Computed values

We ran DFT (LDA) on Ba2SeF2 (space group I4/mmm, No. 139) and found that its bulk modulus is 54 GPa.

When LaHfSbO6 (space group P312, No. 149) is calculated with DFT (PBEsol), the bulk modulus is 136 GPa.

We ran DFT (PBEsol) on Ag4PbSiS6 (space group Cm, No. 8) and found that its bulk modulus is 58 GPa.

When CaPd2Sn (space group R-3m) is calculated with hybrid DFT (HSE06), the bulk modulus is 52 GPa.

When LiPdIn2 (space group Fm-3m) is calculated with DFT (PBEsol), the bulk modulus is 83 GPa.

When SrSnSO6 (space group P312, No. 149) is calculated with hybrid DFT (HSE06), the bulk modulus is 118 GPa.

When Hf3SiO8 (space group Immm, No. 71) is calculated with PET-OMAD-S (machine-learned potential), the bulk modulus is 222 GPa.

When RbNaCdO2 (space group C2/m) is calculated with MACE-MPA-0 (machine-learned potential), the bulk modulus is 35 GPa.